| crystal | space group | system | functional | remark | computed electronic band gap [eV] |
|---|---|---|---|---|---|
| TaSi3C4 | P3m1 | +3% uniaxial strain along [11-20] | GGA-PBE | - | 0.00 |
| Ge6 Si1 Sn5 | #157 | +2% biaxial strain in (0001), no Poisson relaxation | HSEsol | doubtful: the step to a band edge, which was taken from another method's bands, may not hold here | 0.00 |